{"compound": "2H-stannic sulfide", "system": "two-dimensional structure, 2 monolayers", "method": "HSEsol", "ionization potential (IP) [eV]": 7.35, "lab value": "SnS2 (P-3m1): ionisation energy = 6.44 eV (single crystal, 300 K, slight surface contamination, possible band bending, XPS)"}
{"compound": "ZnCoOS", "space_group": "P3m1", "system": "(11-20) slab, slab thickness = 3.4 Å", "method": "GGA-PBEsol", "ionization potential (IP) [eV]": 4.98}
{"compound": "ordered In0.5Ga0.5Se", "space_group": "R3m", "system": "two-dimensional structure, layer number N = 1", "method": "optB88-vdW", "remark": "doubtful", "ionization potential (IP) [eV]": 6.17}
{"compound": "LiAlO2", "space_group": "P41212", "system": "(001) surface, 4.7 Å film", "method": "PBE0@PBE", "ionization potential (IP) [eV]": 7.75}